Computed values

When NbRuSi [#187] is calculated with HSE06, the density of electronic states g(E) within roughly 0.2 eV on either side of the Fermi level is 0.373 states/eV per atom, the average vF is 7.183 10⁵ m/s, the VRH shear modulus G is 100.7 GPa, the E_Hill is 266.1 GPa, the C11 is 438.1 GPa and the C12 is 253.1 GPa.